Calculations on a free-standing 2D crystal of GeSb2SeTe3 (in-plane strain: +3%, biaxial) with PET-MAD-S 1.6 (machine-learned potential) yield a strain energy Es of 10.52 meV per atom and a mean in-plane 2D stress (positive = tensile) of 2.539 N/m.
With PET-OMat-S (machine-learned potential), we obtain for hexagonal Cr2SbBi (space group P-6m2, No. 187) an enthalpy of formation of 0.27 eV atom⁻¹.
With DFT-PBEsol, we obtain for ZnPbPSb (space group I212121) a calculated density of 6.417 g/cm3, an average distance from each atom to its closest neighbor of 2.506 Å, a lattice parameter a of 5.966 Å, a unit-cell edge length b of 5.982 Å, a cell parameter along the c axis of 12.34 Å and an average nearest-neighbor distance at the 4-coordinate Pb site of 2.774 Å.
Calculations on rhombohedral SnMoN2 (space group R-3m, No. 166) (P = 7.5 GPa) with DFT (r2SCAN) yield a density of states N(E) averaged over approximately EF ± 0.2 eV of 0.609 states/eV per atom and a mean Fermi velocity ⟨vF⟩ of 4.293 10⁵ m/s.